| Crystal | System | Theory | Remark | Bond length C-H [Å] | Bond length C-C [Å] | Height above the adsorbate-free surface's top heavy atom [Å] |
|---|---|---|---|---|---|---|
| a-HfO2 (6.7 OH/nm²) | C atom (in a molecule with no bond to the surface; bonded to 3 H and C; one of 2 alike) of intact adsorbed 3-hexyne, 0.84 nm⁻² coverage | r²SCAN+rVV10 | one small patch, and a learned potential made the glass | 1.09 | 1.53 | 0.3 |